{"compound": "Ga-Zn-O in the amorphous phase (Ga:Zn at. ratio 5:1)", "system": "O atom (bonded to 2 Ga and 1 Zn at 1.85 to 2.08 Å), pristine structure from quench run 2", "method": "LAK on r²SCAN geometries", "remark": "such values missed their lab check; a learned potential made the glass", "C_Q(¹⁷O) [MHz]": 5.33}